Calculated properties

formula; case; functional; remark; bond dissociation energy at 0 K [eV]
gas-phase dissociation MoCp2Cl2 → MoCp2Cl + Cl; -; ωB97M-V//ωB97X-D3(BJ); not checked against measurements; 2.82
fragmentation of SrCl into strontium and chlorine atoms in the vapor phase; -; r2SCAN-D4//ωB97X-D3(BJ); not checked against measurements; 4.61
gas-phase dissociation BMe(OtBu) → B(OtBu) + CH3; -; r2SCAN-D4//ωB97X-D3(BJ); not checked against measurements; 2.50
gas-phase dissociation AlMeCl → AlCl + CH3; -; r2SCAN-D4//ωB97X-D3(BJ); not checked against measurements; 1.60
gas-phase bond fission of HfCl3I yielding HfCl3 + I; -; B2GP-PLYP-D3(BJ)//ωB97X-D3(BJ); not checked against measurements; 3.83
the gas-phase dissociation InMe2(iPr) → InMe2 + iPr; -; B2GP-PLYP-D3(BJ)//ωB97X-D3(BJ); not checked against measurements; 2.25
dissociation of gaseous SnF4(PH3) into SnF4 and PH3; -; r2SCAN-D4//ωB97X-D3(BJ); not checked against measurements; 0.63
gas-phase bond fission of TeCl3 yielding TeCl2 + Cl; -; PBE0-D3(BJ)//ωB97X-D3(BJ); not checked against measurements; 1.76
gas-phase bond fission of SiH3(NCO) yielding SiH2(NCO) + H; -; CCSD(T)//ωB97X-D3(BJ); not checked against measurements; 3.93
gas-phase dissociation BH2(vinyl) → BH(vinyl) + H; -; ωB97M-V//ωB97X-D3(BJ); not checked against measurements; 4.36
gas-phase dissociation SiMe3(CH2Ph) → SiMe2(CH2Ph) + CH3; -; B2GP-PLYP-D3(BJ)//ωB97X-D3(BJ); not checked against measurements; 3.84
gas-phase dissociation InEt2Cl → InEtCl + C2H5; -; PBE0-D3(BJ)//ωB97X-D3(BJ); not checked against measurements; 2.24
gas-phase dissociation SiMe(OMe)2 → Si(OMe)2 + CH3; -; B2GP-PLYP-D3(BJ)//ωB97X-D3(BJ); not checked against measurements; 1.66
gas-phase bond fission of AsH2(SiH3) yielding AsH(SiH3) + H; -; B2GP-PLYP-D3(BJ)//ωB97X-D3(BJ); not checked against measurements; 3.01
gas-phase dissociation BBr3(NCMe) → BBr3 + MeCN; NCMe: acetonitrile; PBE0-D3(BJ)//ωB97X-D3(BJ); not checked against measurements; 0.55
the gas-phase dissociation SiCl3(SH) → SiCl3 + SH; -; CCSD(T)//ωB97X-D3(BJ); not checked against measurements; 3.82